Simulation summary

bare θ-TaN(0001), ending in Ta, Hf atom (in Cl2Hf; bonded to 2 Cl, and to 3 Ta of the surface) of reacted HfCl4 (split into Cl2Hf (on Ta) and 2 × Cl (on Ta)), θ = 1.12 nm⁻² / r2SCAN+rVV10 (remark: the surface is metastable, as it has a lower form; other products may be lower) / shortest bond length Hf-Cl 2.41 Å / longest bond length Hf-Cl 2.47 Å / shortest bond length Hf-Ta (to the surface) 2.77 Å / longest bond length Hf-Ta (to the surface) 3.18 Å / height above the adsorbate-free surface's top heavy atom 2.3 Å